DFT results

Our DFT code (r2SCAN) predicts that SnSe grown at 700 °C (anion share 1) with Na at a doping level of 10^18.8 cm⁻³ has a log10 of the holes per cm³ of 20.40, an acceptor level of 0.00104 eV, a log10 of the compensating charge per cm³ of 15.6 and a supersaturation of -0.467 eV.

HSE (33% exact exchange) defect energies in mass action predicts that 45% CdTe-alloyed ZnTe grown at T = 1000 °C and anion share 1 with doping levels of 10^20.7 cm⁻³ (Li) and 10^19.5 cm⁻³ (S) has a log10 of the holes per cm³ of 19.57, a log10 of the compensating charge per cm³ of 19.94, a log10 of the solubility per cm³ of 20.80 and a supersaturation of -0.0167 eV.

HSE06 defect energies in mass action gives GaSe grown at 600 °C (anion share 1) with Cd at a doping level of 10^17.5 cm⁻³ a log10 of the holes per cm³ of 16.04.

Our DFT code (r2SCAN) predicts that diamond (C) containing 10^19.7 B atoms/cm³, synthesized in 10^−1 bar of hydrogen at 1700 °C and subsequently heat-treated at 700 °C (remark: hydrogen from H2 or its compound with the anion, whichever gives it the lower chemical potential) has a log10 of the holes per cm³ of 18.85 and a supersaturation of -0.534 eV.

VASP (PBEsol with hybrid band edges) predicts that GaSb doped to 10^18.85 cm⁻³ with beryllium, grown at 625 °C in 10^−3 bar of hydrogen with the anion chemical potential a fraction 0.5 of the way from the anion-poor to the anion-rich limit, and subsequently annealed at 500 °C has a log10 of the holes per cm³ of 18.87, an acceptor level of 0.0101 eV, a log10 of the solubility per cm³ of 19.78 and a supersaturation of -0.359 eV.

VASP (PBEsol with hybrid band edges) gives aluminum-doped germanium with a dopant concentration of 10^19.75 cm⁻³, grown at 900 °C under a hydrogen partial pressure of 10^−1.5 bar and subsequently annealed at 725 °C a log10 of the holes per cm³ of 19.75, a log10 of the compensating charge per cm³ of 12.3, a log10 of the solubility per cm³ of 20.46 and a supersaturation of -0.425 eV.

VASP (PBEsol with hybrid band edges) gives BP doped to 10^18.82 cm⁻³ with beryllium, grown at 1100 °C in 10^−1 bar of hydrogen with the anion chemical potential a fraction 0.3 of the way from the anion-poor to the anion-rich limit, and subsequently annealed at 700 °C a log10 of the holes per cm³ of 18.55, a log10 of the compensating charge per cm³ of 13.83, a log10 of the solubility per cm³ of 19.11 and a supersaturation of -0.161 eV.

Our DFT code (r2SCAN) gives a 4H-SiC sample with 10^20.7 aluminum impurity atoms per cubic centimeter, grown at an anion share of 1 and a temperature of 2200 °C a log10 of the holes per cm³ of 20.70, an acceptor level of 0.160 eV and a supersaturation of 0.0489 eV.